Simulation summary

Within DFT (PBE), ZrTaGe2 (Pmm2) (P = 2.5 GPa) is found to have an electronic density of states near the Fermi level (within about 0.2 eV) of 0.469 states/eV per atom. Within DFT-LDA, cubic perovskite SrNbO3 (Pm-3m) (in the unit cell of BaNbO3) is found to have an electronic density of states near the Fermi level (within about 0.2 eV) of 0.256 states/eV per atom. NbWMoSi6 (Fmm2) was studied in DFT (PBEsol), where its electronic density of states near the Fermi level (within about 0.2 eV) equals 0.289 states/eV per atom. Within DFT-LDA, Ga2NP (P3m1) (-1.5% isotropic strain within the (0001) plane) is found to have an electronic density of states near the Fermi level (within about 0.2 eV) of 0.095 states/eV per atom. NbAs (P63/mmc) was studied in DFT (PBE), where its electronic density of states near the Fermi level (within about 0.2 eV) equals 0.420 states/eV per atom, its average Fermi velocity equals 2.866 10⁵ m/s, its Hill shear modulus equals 90.36 GPa, its E_Hill equals 226.8 GPa, its elastic stiffness constant C11 equals 201.4 GPa and its elastic stiffness constant C12 equals 99.20 GPa. Within WC, HfZrW2Mo2 (Imm2) (at 9 GPa) is found to have an electronic density of states near the Fermi level (within about 0.2 eV) of 0.477 states/eV per atom. IrMoO5 (Amm2) (+1.6% biaxial strain in the (001) plane, other dimensions held) was studied in r2SCAN meta-GGA, where its electronic density of states near the Fermi level (within about 0.2 eV) equals 0.261 states/eV per atom. Zr5C2O3 (R-3m) (in the unit cell of Zr5C2N3) was studied in WC, where its electronic density of states near the Fermi level (within about 0.2 eV) equals 0.415 states/eV per atom. Within DFT (PBE), NiCdZn2 (P4/mmm) is found to have an electronic density of states near the Fermi level (within about 0.2 eV) of 0.383 states/eV per atom. LiCaAgAl (F-43m) (at 7.5 GPa) was studied in DFT (PBEsol), where its electronic density of states near the Fermi level (within about 0.2 eV) equals 0.533 states/eV per atom and its average Fermi velocity equals 4.629 10⁵ m/s. CaMg4Sc (F-43m) was studied in DFT (PBEsol), where its electronic density of states near the Fermi level (within about 0.2 eV) equals 0.832 states/eV per atom. Be5Sc (P6/mmm) was studied in PW91, where its electronic density of states near the Fermi level (within about 0.2 eV) equals 0.259 states/eV per atom. A15 Nb3Pt (Pm-3n) (+2% biaxial strain in the (001) plane, other dimensions held) was studied in DFT (PBEsol), where its electronic density of states near the Fermi level (within about 0.2 eV) equals 1.262 states/eV per atom, its elastic strain energy equals 21.08 meV per atom and its average in-plane normal stress (+ tensile, − compressive) equals 9.689 GPa. Within DFT (PBE), PtWS4 (P2/m) is found to have an electronic density of states near the Fermi level (within about 0.2 eV) of 0.472 states/eV per atom. Within DFT-LDA, SnGePb3 (Cm) is found to have an electronic density of states near the Fermi level (within about 0.2 eV) of 0.214 states/eV per atom. Within DFT (PBEsol), In2F (P-3m1) is found to have an electronic density of states near the Fermi level (within about 0.2 eV) of 0.282 states/eV per atom, an average Fermi velocity of 10.31 10⁵ m/s, a Hill shear modulus of 8.69 GPa, an E_Hill of 24.51 GPa, an elastic stiffness constant C11 of 61.66 GPa and an elastic stiffness constant C12 of 43.38 GPa. CrPtAs (P-62m) was studied in DFT (PBE) (remark: doubtful), where its electronic density of states near the Fermi level (within about 0.2 eV) equals 0.266 states/eV per atom and its electron spin polarization in an energy window around EF equals 22.82 %. Within DFT (PBE), PtNiGe (I-4m2) (-0.75% isotropic strain within the (001) plane) is found to have an electronic density of states near the Fermi level (within about 0.2 eV) of 0.329 states/eV per atom, an average Fermi velocity of 8.277 10⁵ m/s, an elastic strain energy of 0.889 meV per atom and an average in-plane normal stress (+ tensile, − compressive) of -1.097 GPa. NbTi4N5 (R-3m) was studied in r²SCAN+SOC, where its electronic density of states near the Fermi level (within about 0.2 eV) equals 0.430 states/eV per atom. Mg6SnP (Amm2) was studied in DFT-LDA (remark: doubtful), where its electronic density of states near the Fermi level (within about 0.2 eV) equals 0.328 states/eV per atom. Within DFT (PBE), fluorite-type PtAl2 (Fm-3m) is found to have an electronic density of states near the Fermi level (within about 0.2 eV) of 0.397 states/eV per atom, an average Fermi velocity of 9.917 10⁵ m/s, a Hill shear modulus of 39.23 GPa, an E_Hill of 106.9 GPa, an elastic stiffness constant C11 of 172.9 GPa and an elastic stiffness constant C12 of 108.7 GPa. BaAu2PbO4 (C2/m) (-1.5% isotropic strain within the (001) plane) was studied in DFT (PBE), where its electronic density of states near the Fermi level (within about 0.2 eV) equals 0.146 states/eV per atom, its elastic strain energy equals 2.585 meV per atom and its average in-plane normal stress (+ tensile, − compressive) equals -1.411 GPa. Within r²SCAN+rVV10, ZrTi2N3 (Immm) (-2% isotropic strain within the (001) plane) is found to have an electronic density of states near the Fermi level (within about 0.2 eV) of 0.402 states/eV per atom. Fe6PtNi (P4/mmm) (-2.25% biaxial strain in the (110) plane) was studied in SCAN, where its electronic density of states near the Fermi level (within about 0.2 eV) equals 0.631 states/eV per atom, its electron spin polarization in an energy window around EF equals -60.61 % and its max. atomic spin moment ms equals 2.942 μ_B. Within DFT (PBEsol), Zn5Sn (R32) (at 15 GPa) is found to have an electronic density of states near the Fermi level (within about 0.2 eV) of 0.299 states/eV per atom. Within DFT (PBEsol), L10 NiPt (P4/mmm) is found to have an electronic density of states near the Fermi level (within about 0.2 eV) of 1.531 states/eV per atom, an average Fermi velocity of 3.215 10⁵ m/s, an electron spin polarization in an energy window around EF of -40.91 %, a Hill shear modulus of 103.4 GPa, an E_Hill of 272.5 GPa and an elastic stiffness constant C11 of 414.1 GPa. An ultrathin sheet of NbMoS4 was studied in GFN1-xTB (tight binding), where its electronic density of states near the Fermi level (within about 0.2 eV) equals 0.828 states/eV per atom. Within revPBE+D3(BJ), InB3N2P2 (Cm) is found to have an electronic density of states near the Fermi level (within about 0.2 eV) of 0.152 states/eV per atom. Within DFT (PBE), TiB (Pnma) (+2% isotropic strain within the (100) plane) is found to have an electronic density of states near the Fermi level (within about 0.2 eV) of 0.544 states/eV per atom, an elastic strain energy of 12.08 meV per atom and an average in-plane normal stress (+ tensile, − compressive) of 8.768 GPa. Nb2RuFe (P4/mmm) was studied in DFT (PBE), where its electronic density of states near the Fermi level (within about 0.2 eV) equals 0.836 states/eV per atom, its average Fermi velocity equals 3.203 10⁵ m/s, its electron spin polarization in an energy window around EF equals 32.75 % and its max. atomic spin moment ms equals 1.665 μ_B. double perovskite Ba2CdOsO6 was studied in rev-vdW-DF2, where its electronic density of states near the Fermi level (within about 0.2 eV) equals 0.512 states/eV per atom, its electron spin polarization in an energy window around EF equals 93.79 % and its max. atomic spin moment ms equals 1.272 μ_B. MnCoSb2As2 (Pm) (P = 4 GPa) was studied in DFT-LDA, where its electronic density of states near the Fermi level (within about 0.2 eV) equals 0.643 states/eV per atom, its electron spin polarization in an energy window around EF equals -47.70 % and its max. atomic spin moment ms equals 0.734 μ_B.